DFT results

bare Mo(110), full inhibitor layer of pinacolborane (bound by HBpin → BC6H12O2* + ½ H2), 1.54 nm² cell, 2.6 molecules per nm²; r2SCAN+rVV10 (remark: this form may be reached only by further steps); diameter of the largest gap after removing the most weakly bound molecule: 5.5 Å; van der Waals surface coverage: 0.97; maximum pinhole diameter: 0.6 Å; mean thickness of the molecular layer, from the surface to each molecule's top atom: 5.5 Å